Within DFT-HSE06, the (100) surface of Hf6FeNi (I4/mmm) (4.5 Å film) (remark: doubtful: it includes the strain energy of another functional's geometry) is found to have a surface formation energy of 1.7 J/m2. A (10-10) slab of Y3Pt2AuZn3 (P-62m, no. 189) (18.9 Å film) was studied in DFT-PBEsol, where its surface formation energy equals 1.6 J/m2. Within MS-B86bl, a (100) slab of USiSe (I4/mmm, no. 139) (7.7 Å film) (remark: doubtful: it includes the strain energy of another functional's geometry) is found to have a surface formation energy of 1.2 J/m2. The (110) surface of Al2SbBi (I-42d) (8.8 Å film) was studied in vdW-DF2 (remark: doubtful: it includes the strain energy of another functional's geometry), where its surface formation energy equals 0.5 J/m2. Within DFT-PBEsol, a (110) slab of Pd5CuIn4 (P4/mmm, no. 123) (9.1 Å film) is found to have a surface formation energy of 1.0 J/m2. Within DFT-r2SCAN, a (11-20) slab of B4PAs2Sb (R3m, no. 160) (5.1 Å film) is found to have a surface formation energy of 1.4 J/m2. Within r²SCAN+rVV10, a (010) slab of CaMnF6 (C2/m, no. 12) (8.6 Å film) (remark: doubtful: it includes the strain energy of another functional's geometry) is found to have a surface formation energy of 0.7 J/m2. Within SevenNet-0 (machine-learned potential), a (11-20) slab of AgCuF6 (R-3, no. 148) (5.2 Å film) is found to have a surface formation energy of 0.3 J/m2. A (11-20) slab of wurtzite manganese monotelluride (P63mc, no. 186) (8.9 Å film) was studied in DFT (LDA) (remark: not the ground state; doubtful: it includes the strain energy of another functional's geometry), where its surface formation energy equals 0.5 J/m2. A (110) slab of Rh4Pt5 (I4/mmm, no. 139) (11.6 Å film) was studied in DFT-r2SCAN, where its surface formation energy equals 2.2 J/m2. The (11-20) surface of AgCu3Ni2Sn2 (R-3m) (8.6 Å film) was studied in DFT-HSE06 (remark: doubtful: it includes the strain energy of another functional's geometry), where its surface formation energy equals 1.0 J/m2. Within HSEsol, a (101) slab of Ti3PdNi2 (P4/mmm, no. 123) (10.8 Å film) (remark: doubtful: it includes the strain energy of another functional's geometry) is found to have a surface formation energy of 2.0 J/m2. Within DFT-HSE06, a (0001) slab of Pt3AuSb8 (R-3, no. 148) (11.3 Å film) (remark: doubtful: it includes the strain energy of another functional's geometry) is found to have a surface formation energy of 1.2 J/m2. Within DFT-PBEsol, a (11-20) slab of LaYBi2 (R-3m, no. 166) (11.3 Å film) is found to have a surface formation energy of 1.0 J/m2. Within MACE-MPA-0 (machine-learned potential), a (110) slab of Sc4Te4Se (C2/m, no. 12) (7.5 Å film) is found to have a surface formation energy of 0.8 J/m2. Within DFT-r2SCAN, the (110) surface of Ag3CuAl2 (P4mm) (10.7 Å film) is found to have a surface formation energy of 1.1 J/m2. The (010) surface of Pd2Se3 (Pbcn) (13.0 Å film) was studied in r²SCAN+SOC (remark: doubtful: it includes the strain energy of another functional's geometry), where its surface formation energy equals 0.6 J/m2. A (001) slab of Sc2Zr2N3 (C2/m, no. 12) (16.3 Å film) was studied in DFT-PBEsol, where its surface formation energy equals 2.2 J/m2. The (110) surface of Y5CuIn4 (P4/mmm) (4.9 Å film) was studied in vdW-DF2 (remark: doubtful: it includes the strain energy of another functional's geometry), where its surface formation energy equals 0.7 J/m2. A (11-20) slab of InGaAlAs3 (P3m1, no. 156) (8.2 Å film) was studied in SCAN (remark: doubtful: it includes the strain energy of another functional's geometry), where its surface formation energy equals 0.7 J/m2. A (100) slab of Cd5S4Se (I-4, no. 82) (13.9 Å film) was studied in HISS+SOC (remark: doubtful: it includes the strain energy of another functional's geometry), where its surface formation energy equals 0.8 J/m2. Within DFT-r2SCAN, the (110) surface of SrScAgSeTe2 (Cmcm) (8.1 Å film) is found to have a surface formation energy of 0.5 J/m2. Within DFT-r2SCAN, the (11-20) surface of MgYCuP2 (P3m1) (16.0 Å film) is found to have a surface formation energy of 1.1 J/m2. Within r²SCAN+SOC, a (10-10) slab of HfPo (P63/mmc, no. 194) (9.6 Å film) (remark: doubtful: it includes the strain energy of another functional's geometry) is found to have a surface formation energy of 0.3 J/m2. Within PET-MAD-S 1.6 (machine-learned potential), the (100) surface of TaIr2Cu (I4/mmm) (7.9 Å film) is found to have a surface formation energy of 2.8 J/m2. A (100) slab of VNiSi (Pnma, no. 62) (11.8 Å film) was studied in DFT-PBEsol (remark: doubtful: the cells may be in different spin or electronic states, so their differences needn't come from the stated change), where its surface formation energy equals 3.3 J/m2. Within DFT-r2SCAN, a (101) slab of ThCuPO (P4/nmm, no. 129) (10.5 Å film) is found to have a surface formation energy of 1.4 J/m2. A (100) slab of Sr4BiBr5 (C2/m, no. 12) (9.2 Å film) was studied in PET-OMat-S (machine-learned potential), where its surface formation energy equals 0.1 J/m2. The (0001) surface of D024 TiPt3 (P63/mmc) (6.7 Å film) was studied in HSEsol (remark: doubtful: it includes the strain energy of another functional's geometry), where its surface formation energy equals 2.3 J/m2. Within DFT (LDA), a (100) slab of MgAl2GeN4 (I-42m, no. 121) (9.0 Å film) (remark: doubtful: it includes the strain energy of another functional's geometry) is found to have a surface formation energy of 3.8 J/m2. Within DFT-HSE06, a (10-10) slab of ScCu3Ga2 (P63/mmc, no. 194) (3.6 Å film) (remark: doubtful: it includes the strain energy of another functional's geometry) is found to have a surface formation energy of 1.4 J/m2. A (10-10) slab of NbV5 (P-3m1, no. 164) (11.1 Å film) was studied in PET-OMat-S (machine-learned potential), where its surface formation energy equals 2.4 J/m2.